formula & space group & system & method & remark & equilibrium activation energy of diffusion by Hf vacancies, from its most stable site (Hf-rich) [eV] & equilibrium activation energy of diffusion by Hf vacancies, from its most stable site (C-rich) [eV] \\
\hline
hafnium monocarbide (HfC) & Fm$\bar{3}$m, no. 225 & Na impurity, chemical-potential range limited by precipitation of the pure elements or by vacancies forming spontaneously, without other compounds as competing phases & RPBE on r²SCAN geometries & the same calculation in r2SCAN missed its lab check; this route is in doubt & 9.97 & 8.85 \\